| Compound | Symmetry | Case | Theory | Remark | Result |
|---|---|---|---|---|---|
| Nb2CoNi3 | P63/mmc | (10-10) surface, 12.3 Å film | HSE06 | - | magnetization M 0.77 μ_B/atom |
| Mg2Au4CuSn | No. 166 | (10-10) facet, 5.3 Å film | PBEsol | doubtful | D(E) averaged from about 0.2 eV below to about 0.2 eV above EF 0.392 states/eV per atom |
| Ti2MnSe6 | No. 12 | In_Ti defect, 1 in 6 | HSE06 | doubtful: it includes the strain energy of another functional's geometry | energy of substitution 3.30 eV |
| gamma-InSe | No. 160 | Au_In defect (site 2 of 2), 25% Au | r2SCAN | - | calculated energy gap between occupied and unoccupied states 0.000 eV |